DFT results

According to r2SCAN, GaNaS3 (No. 4) has a me* along b of 0.51 m_0, a conduction-band effective mass at 17° from [101] of 0.55 m_0 and a conduction-band effective mass at 7° from [10−1] of 0.70 m_0.